{"compound": "triclinic Ca4K4AsP3", "space_group": "P-1", "method": "DFT (PBEsol)", "m_e* [m_e]": 0.28}
{"compound": "monoclinic C6H6INO", "space_group": "P21", "system": "at p = 1 GPa", "method": "rVV10", "remark": "doubtful", "m_e* [m_e]": 3.86}
{"compound": "rhombohedral TiCr2MnSe6", "space_group": "R3", "method": "DFT (r2SCAN)", "remark": "doubtful: the gap is so narrow that the bands may be inverted", "m_e* [m_e]": 1.24}
{"compound": "RbAlAsH", "space_group": "P63mc", "method": "HLE17", "m_e* [m_e]": 0.20}
{"compound": "trigonal WGaAlO6", "space_group": "P-31c", "method": "rMGGAC", "remark": "doubtful", "m_e* [m_e]": 2.00}
{"compound": "tetragonal Ba2OTe", "space_group": "P4/nmm", "method": "GAM", "m_e* [m_e]": 0.41}
{"compound": "cubic Ne", "space_group": "Im-3m", "system": "+3% (001) biaxial strain, out-of-plane dimension fixed", "method": "r²SCAN+D3(BJ)", "m_e* [m_e]": 0.77, "expt.": "unstrained Ne (solid, Fm-3m): electron mass 0.5 m_e (from Wannier series of CH3I impurity, impurity exciton spectra)"}
{"compound": "rhombohedral RbF", "space_group": "R3m", "method": "HISS", "m_e* [m_e]": 0.50}